Calculated properties

At the PBEsol level, MoWCl6Br2 in Imm2 (remark: doubtful: it includes the strain energy of another functional's geometry) shows a mixing enthalpy with respect to Immm WCl3Br and Immm MoCl3Br of -6.392 meV/atom.